crystal & space group & case & method & remark & lowest optical phonon at the zone centre (negative if imaginary) [cm⁻¹] \\
\hline
tetragonal indium beryllium phosphide InBeP & P4/nmm & - & PET-OMat-S (machine-learned potential) & - & -28.90 \\
tetragonal magnesium tin telluride MgSnTe2 & P4/mmm & - & PBE & - & 41.07 \\
rhombohedral vanadium nickel silicide VNiSi4 & R-3m & - & MACE-MPA-0 (machine-learned potential) & - & 135.1 \\
ScCu3In2O6 & C2/m & - & MACE-MPA-0 (machine-learned potential) & - & 73.18 \\
trigonal calcium magnesium arsenide CaMg2As2 & P-3m1 & - & PET-OMat-S+D3(BJ) (machine-learned potential) & - & 112.8 \\
2H-silver gallium oxide & - & (0001) in-plane biaxial strain of -1.2% & PET-MAD-S 1.6+D3(BJ) (machine-learned potential) & - & 30.86 \\
trigonal ordered In0.25Ga0.75S & P3m1 & - & PET-MAD-S 1.6+D3(BJ) (machine-learned potential) & - & 15.85 \\
hexagonal ordered Hg0.5Zn0.5S & P63mc & - & PBEsol & - & 24.72 \\
tetragonal barium hafnium lead oxide Ba2HfPbO6 & P4/mmm & +3% equibiaxial strain in (001), other strain components zero & PBE & - & -59.11 \\
TiSe2 & P-3m1 & on the lattice of SnSe2 & LDA & - & -43.44 \\
hexagonal diamond Si & P63/mmc & +1.2% uniaxial strain along [1-100] & SCC-DFTB (tight binding) & - & 125.0 \\
tetragonal barium yttrium lithium oxide BaYLi2O5 & P4/mmm & - & MACE-MPA-0 (machine-learned potential) & doubtful: it relaxed to a cell whose proportions differ from the given one's by over 8% & 69.01 \\